Computed values

compound	symmetry	functional	remark	E_f [eV per atom]	measured
Hf2ZrTiN4 (hafnium zirconium titanium nitride)	Pmmm	vdW-DF-cx	doubtful: it includes the strain energy of another functional's geometry	-2.16	-
wurtzite magnesium selenide	P6_3mc	LDA	-	-1.25	MgSe (phase not stated): formation enthalpy -272.9 kJ/mol
H4KN2Na	Pm	r2SCAN+D4	-	-0.41	-
Rb3TeH	Pm-3m	WC	doubtful: it includes the strain energy of another functional's geometry	-0.67	-
Fe2CoGa	F-43m	PBEsol	-	-0.17	-
Ba4Cu2PSb3	Cm	PET-MAD-S 1.6 (machine-learned potential)	-	-0.94	-
Ge2S2SeTe	P3m1	optB88-vdW	-	-0.17	-
As3Ga3InSb	P3m1	r2SCAN+SOC	-	-0.34	-
SrCuAgGeS3Se	P1	PET-OMat-S (machine-learned potential)	-	-0.73	-
AlCLuO	R-3m	SOGGA11	-	-1.66	-
WNi2 intermetallic	P6/mmm	LDA	-	-0.09	-
Hf2NbS3Te3	P3m1	rVV10	-	-1.02	-
TiIrZnCu intermetallic	F-43m	PBEsol	-	-0.27	-
HfTiMnCo intermetallic	P4mm	r2SCAN+rVV10	-	-0.23	-
Mg2CdHgTe4 (magnesium cadmium mercury telluride)	Pm	PBEsol+D3(BJ)	-	-0.39	-
CuSnBi	F-43m	r2SCAN	-	0.15	-